Within PBEsol, monoclinic ordered Sn0.5Si0.5O2 [C2, #5] (+1% uniaxial strain parallel to [001]) is found to have a longest Sn–X distance (X = first-shell neighbor) of 1.945 angstrom and an average transverse strain of -0.155 %.

Within PBEsol, monoclinic dicopper tin trisulfide ((100) biaxial strain, ε = -1.6%) is found to have a longest Sn–X distance (X = first-shell neighbor) of 2.501 angstrom and an out-of-plane strain normal to (100) of 1.276 %.

Within PBE+D3(BJ), monoclinic SnHgSe2 [Cm, #8] ((001) biaxial strain, ε = +1%) is found to have a longest Sn–X distance (X = first-shell neighbor) of 2.756 angstrom and an out-of-plane strain normal to (001) of -2.304 %.

Within r2SCAN, SnSi11 [C222] (-0.8% biaxial strain in the (001) plane) is found to have a longest Sn–X distance (X = first-shell neighbor) of 2.833 angstrom and an out-of-plane strain normal to (001) of 0.381 %.

Sn4S7Se [Pm] (-3% uniaxial strain along [100]) was studied in PBE+D3(BJ), where its longest Sn–X distance (X = first-shell neighbor) equals 2.692 angstrom and its average transverse strain equals 0.837 %.

monoclinic ordered SnS1.25Se0.75 [Cm, #8] ((001) biaxial strain, ε = -1.5%) was studied in PBEsol, where its longest Sn–X distance (X = first-shell neighbor) equals 2.697 angstrom and its out-of-plane strain normal to (001) equals 0.661 %.

orthorhombic TiSnS4 [Imma, #74] (-1% uniaxial strain parallel to [001]) was studied in PBE, where its longest Sn–X distance (X = first-shell neighbor) equals 2.624 angstrom and its average transverse strain equals 0.297 %.

orthorhombic SrSnO3 (strontium tin oxide) [Imma, #74] ((001) biaxial strain, ε = +1.5%) was studied in PBE, where its longest Sn–X distance (X = first-shell neighbor) equals 2.110 angstrom and its out-of-plane strain normal to (001) equals -0.983 %.

Within PBEsol, monoclinic ordered Sn0.25Ge0.375Si0.375 [Cm, #8] (-1.2% uniaxial strain parallel to [100]) is found to have a longest Sn–X distance (X = first-shell neighbor) of 2.752 angstrom and an average transverse strain of 0.246 %.

Within rev-vdW-DF2, orthorhombic Sn2Cd2SeTe3 [Pmm2, #25] (+2.4% uniaxial strain parallel to [001]) is found to have a longest Sn–X distance (X = first-shell neighbor) of 3.295 angstrom and an average transverse strain of -0.649 %.

orthorhombic Mg14SnSb [Amm2, #38] ((001) biaxial strain, ε = -0.8%) was studied in PBEsol, where its longest Sn–X distance (X = first-shell neighbor) equals 3.373 angstrom and its out-of-plane strain normal to (001) equals 0.493 %.

Within r2SCAN, SnSi2Ge3 [Cc] (+1.5% biaxial strain in the (001) plane) is found to have a longest Sn–X distance (X = first-shell neighbor) of 2.658 angstrom and an out-of-plane strain normal to (001) of -0.542 %.